Within DFT-PBE, Ge₂IrNi₇Si₆ (No. 6) is found to have a formation energy per atom of -0.47 eV atom⁻¹.
Within MACE-MPA-0 (machine-learned potential), ordered Ta₂.₅Nb₂.₅Si₃ (No. 82) ((001) plane strained biaxially by +0.8%) is found to have a volume per atom of 16.1 Å^3/atom.
F₃NaNi (No. 221) (cell parameters taken from NiHgF₃) was studied in WC, where its maximum atom-resolved spin moment equals 1.713 Bohr magnetons. Measurements on unstrained F3NaNi (perovskite, Pnma) find an ordered moment of 2.2 μB (for Ni, neutron diffraction).
GaHf₆Pb (No. 200) (cell parameters taken from Ta₆GaPb) was studied in DFT-PBE, where its N(E) within ~0.2 eV of EF equals 0.987 states/eV per atom.
IrPt7 (Cmmm) was studied in DFT-PBEsol, where its volume per atom equals 14.9 Å^3/atom.
ordered Si₀.₅Sn₀.₅ (No. 25) was studied in rSCAN, where its calculated band gap equals 0.00 eV.
AgCuPtSn (No. 216) was studied in DFT-PBEsol, where its volume per atom equals 16.0 Å^3/atom.
TaWO4 (P-6m2) (-1.5% biaxial strain in the (0001) plane) was studied in rVV10, where its N(E) within ~0.2 eV of EF equals 0.500 states/eV per atom and its mean biaxial stress (tension positive) equals -9.444 GPa.
AgBiO₂ (No. 26) ((001) plane strained biaxially by -1%) was studied in PET-OMAD-S+D3(BJ) (machine-learned potential) (remark: doubtful: it relaxed to a cell whose proportions differ from the given one's by over 8%), where its strain energy Es equals 1.129 meV/atom and its mean biaxial stress (tension positive) equals -1.306 GPa.
Within DFT-PBE, Br₂Li₄Se₂Sr (No. 123) ([110] axis strained uniaxially by -1.5%) is found to have an average strain perpendicular to the loading direction of 0.371 %.
Within DFT-HSE06, monoclinic strontium zinc tungstate is found to have a calculated band gap of 4.56 eV.
hexagonal diamond Si (P63/mmc) (+0.8% uniaxial strain along [0001]) was studied in DFT (LDA), where its calculated direct band gap equals 1.062 eV. When unstrained Si (Fd-3m) is measured, the smallest direct gap is 3.4 eV (300 K).